First-principles data

PET-MAD-S 1.6 (machine-learned potential) gives Au2Ga2Sn [No. 194] a lowest optical phonon at the zone centre (negative if imaginary) of 28.94 cm⁻¹.

r²SCAN+rVV10 gives ZrSnPtSe5S [No. 8] an electron effective mass of 0.80 m_e.

HSE06 predicts that S substituting for Br in a sheet of LaBrI2 (1 in 8) has an ionization potential of 6.93 eV.

PBEsol gives Ti(Sc) in Sc2NiAl8 [No. 123] (sublattice concentration 1/8) a density of states within about 0.4 eV of the Fermi level of 0.341 states/eV per atom.

SCAN gives Si substituting for Ga (next to 1 As and 3 P) in Ga6P2As3Sb [Pm] (1 in 12) a theoretical gap between filled and empty levels of 0.000 eV.

PBEsol+DMFT predicts that Cr(Al) in manganese aluminum boride MAB phase (sublattice concentration 1/5) has a largest lasting moment of a d shell in the paramagnet of 2.589 μB and a largest instantaneous moment of a d shell of 3.062 μB.

HSE03 predicts that the (001) facet of Ca2ScO3 [No. 71] (9.9 Å thick) has a work function of 3.40 eV.

r2SCAN gives Ge(Sn) (site 1 of 2) in Pd12CuSn3 [No. 123] (sublattice concentration 1/6) a density of states within about 0.4 eV of the Fermi level of 0.613 states/eV per atom.

MS-PBEl predicts that the (11-20) surface of CaPtGa [P-6m2] (4.3 Å film) has a work function of 3.07 eV.

r2SCAN predicts that Hf(Sc) in ScZrCoZn [No. 216] (sublattice concentration 1/8) has a density of states within about 0.4 eV of the Fermi level of 0.565 states/eV per atom, a spin polarisation near the Fermi level of 23.65 %, a net spin moment of the cell of 5.175 μB and a largest spin moment on one atom of 1.621 μB.

r2SCAN predicts that Y3Sc7 [No. 12] has a shortest distance between two atoms of 3.320 Å.

BEEF-vdW predicts that the (110) facet of YSc2Al [No. 99] (4.7 Å thick) has a density of states within about 0.2 eV of the Fermi level of 1.677 states/eV per atom.

r²SCAN+rVV10 predicts that neutral N(i) in ordered In0.75Ga0.125Al0.125N [No. 6] (32-atom host supercell) has a theoretical gap between filled and empty levels of 0.000 eV.

r2SCAN predicts that Cr(Pt) (site 3 of 3) in PtS (platinum(II) sulfide) [No. 84] (sublattice concentration 1/16) has a net spin moment of the cell of 4 μB and a largest spin moment on one atom of 3.475 μB.

PBEsol gives Ac2Cd2AsPO2 [No. 74] a hole mass (harmonic mean over directions) of 0.274 m_e and an energy of mixing from AcCdPO and AcCdAsO in the P4/nmm structure of 1.633 meV/atom.

HSE06 predicts that neutral Va(In) in NbV4In [No. 216] (24-atom host supercell) (remark: doubtful: the average over energy may be far from the value at the Fermi level itself, and can even change the other way) has a density of states within about 0.4 eV of the Fermi level of 0.758 states/eV per atom.

HSE06 predicts that W(Ag) in Ti2Ag [No. 139] (sublattice concentration 1/9) has a density of states within about 0.4 eV of the Fermi level of 0.418 states/eV per atom.

r2SCAN gives the (11-20) facet of Zr2TaSiC4 [No. 156] (8.5 Å thick) a density of states within about 0.2 eV of the Fermi level of 0.257 states/eV per atom.

PBEsol predicts that Ti(Mn) in a sheet of MnAsSe4 (Ti doping level: 25%) has a density of states within about 0.4 eV of the Fermi level of 0.354 states/eV per atom, a spin polarisation near the Fermi level of 2.41 %, a net spin moment of the cell of 6.498 μB and a largest spin moment on one atom of 2.534 μB.

HSE06 predicts that the (010) facet of Ca2PF [No. 59] (8.5 Å thick) has a theoretical smallest direct gap of 0.786 eV.

r2SCAN gives Ga(Sn) in ordered CaSn0.5Ge0.5Te2 [No. 10] (sublattice concentration 1/4) a lattice constant a of 7.675 Å, a lattice constant b of 4.414 Å, a lattice constant c of 7.762 Å, a mean distance from the doped site to its 6 nearest neighbours of 3.060 Å and a change in volume per atom of -1.413 %.

r²SCAN+rVV10 gives Co(Hg) in montroydite (mercuric oxide) (sublattice concentration 1/16) a substitution energy of -0.57 eV.

r2SCAN predicts that CrCo5 [No. 38] (remark: doubtful) has a magnetic moment of 0.95 μB/atom.

r2SCAN predicts that Sc3UCo6Ge2 [No. 156] has a density of states within about 0.4 eV of the Fermi level of 0.971 states/eV per atom and an energy of mixing from U2Co3Ge and Sc2Co3Ge in the P63/mmc structure of 34.64 meV/atom.